DFT results

At the MACE-MPA-0 (machine-learned potential) level, KLiO [P6₃/mmc] shows a formation energy of -1.44 eV/atom.
At the revPBE level, In₂GaPAs₂ [Imm2] shows a formation energy of -0.29 eV/atom.